Computed values

An antimony-for-selenium substitution in MoWS₂Se₂ (P6̄m2, hexagonal) (1 in every 8 substituted) was studied in r2SCAN+D3(BJ), where its substitution energy equals 2.38 eV.
A lead-for-niobium substitution in MoWNb (P3m1, trigonal) (1 in every 9 substituted) was studied in r2SCAN, where its substitution energy equals 2.73 eV.
Within PET-OMat-S (machine-learned potential), an aluminum-for-germanium substitution (site 1 of 2) in SnGe₂SiO₈ (Imm2, orthorhombic) (1 in every 6 substituted) is found to have a substitution energy of -2.27 eV.
Within r2SCAN, a silicon-for-antimony substitution in famatinite-type Cu₃SbSe₄ (1 in every 4 substituted) is found to have a substitution energy of -1.03 eV.